| Formula | Symmetry | Theory | Result |
|---|---|---|---|
| monoclinic TlKTe5 | #8 | r²SCAN+rVV10 | mean Bader basin volume V_Bader of K 22.2 Å³; mean Bader basin volume V_Bader of Tl 32.8 Å³; mean Bader basin volume V_Bader of Te 39.1 Å³ |
| rhombohedral ZnAg4Mg2Y | #166 | r²SCAN | volume-normalised absorption cross-section of a small spherical particle in water over 400–700 nm 21 μm²/μm³; volume-normalised absorption cross-section of a small spherical particle in water over 700–1350 nm 3.1 μm²/μm³ |
| ZrRu4Zn2Ge | P4/mmm | r²SCAN | Drude plasma frequency 4.60 eV; rms band velocity at the Fermi level 4.08 ×10⁵ m/s; electrical resistivity times electron MFP 10.2 ×10⁻¹⁶ Ω m²; smallest intraband plasma frequency 4.22 eV; largest intraband plasma frequency 4.78 eV; best-axis ρλ 9.59 ×10⁻¹⁶ Ω m² |
| orthorhombic Al3Ir2NiZrSc2 | #38 | r²SCAN | mean Bader basin volume V_Bader of Sc 10.4 Å³; mean Bader basin volume V_Bader of Zr 13.5 Å³; mean Bader basin volume V_Bader of Ni 26.1 Å³; mean Bader basin volume V_Bader of Ir 30.2 Å³; mean Bader basin volume V_Bader of Al 9.5 Å³ |